molybdenum monocarbide [P6_3/mmc] / OFR2 / electronic density of states near the Fermi level (within about 0.2 eV) 0.340 states/eV per atom / average Fermi velocity 3.487 10⁵ m/s / ΔE relative to the WC-type structure 203.5 meV/atom
AuCu2In2 [I4mm] / rMS-RPBEl / electronic density of states near the Fermi level (within about 0.2 eV) 0.357 states/eV per atom
W2Co2NiRh [C2], +0.8% biaxial strain parallel to (001) / DFT-PBEsol / electronic density of states near the Fermi level (within about 0.2 eV) 1.063 states/eV per atom / elastic strain energy 2.777 meV/atom / average of the two in-plane principal stresses (tension taken as positive) 4.360 GPa
Zr3C [P6_322] / DFT (LDA) (remark: doubtful: the average over energy may be far from the value at the Fermi level itself, and can even change the other way) / electronic density of states near the Fermi level (within about 0.2 eV) 0.979 states/eV per atom
CuAuAgSn2 [P3m1] / WC / electronic density of states near the Fermi level (within about 0.2 eV) 0.425 states/eV per atom
Au2AgSn4 [R-3m] / AM05 / electronic density of states near the Fermi level (within about 0.2 eV) 0.408 states/eV per atom
NbSn2S6 [C2/m], ε_[001] = +1.5%, uniaxial / rev-vdW-DF2 / electronic density of states near the Fermi level (within about 0.2 eV) 0.224 states/eV per atom / elastic strain energy 0.428 meV/atom / longitudinal stress in uniaxial tension (+) or compression (−) 0.507 GPa
Nb5Se4 [I4/m], at the lattice parameters of Hf5Se4 / DFT-r2SCAN / electronic density of states near the Fermi level (within about 0.2 eV) 0.526 states/eV per atom / polycrystalline shear modulus in the Voigt-Reuss-Hill approximation 44.01 GPa / isotropic Young's modulus in the Voigt–Reuss–Hill (VRH) scheme 100.7 GPa / single-crystal elastic constant C11 93.37 GPa / single-crystal elastic constant C12 36.13 GPa / single-crystal elastic constant C13 12.57 GPa
Ti4WMn5 [P4/mmm] / optPBE-vdW / electronic density of states near the Fermi level (within about 0.2 eV) 0.908 states/eV per atom / DOS spin polarization near EF -21.60 % / largest on-site spin moment 0.732 μB
TiNbMo3Al3 [Pmm2], applied [100]–[001] shear of +1.5% / DFT-PBEsol / electronic density of states near the Fermi level (within about 0.2 eV) 0.670 states/eV per atom / elastic strain energy 1.414 meV/atom / shearing stress (τ) 1.944 GPa
TiAgGa [P6_3/mmc] / rSCAN / electronic density of states near the Fermi level (within about 0.2 eV) 0.857 states/eV per atom
Ta3W3Ti2 [Immm] / r2SCAN+D3(BJ)-ATM / electronic density of states near the Fermi level (within about 0.2 eV) 0.996 states/eV per atom
Ag4IrCu3 [C2/m] / DFT-PBEsol / electronic density of states near the Fermi level (within about 0.2 eV) 0.414 states/eV per atom
Ba2CaNbS6 [C2/m] / DFT-PBEsol / electronic density of states near the Fermi level (within about 0.2 eV) 0.552 states/eV per atom
NbWSe4 [Pm] / vdW-DF / electronic density of states near the Fermi level (within about 0.2 eV) 0.582 states/eV per atom
Ni3AuZn [C2/c] / DFT (LDA) / electronic density of states near the Fermi level (within about 0.2 eV) 1.243 states/eV per atom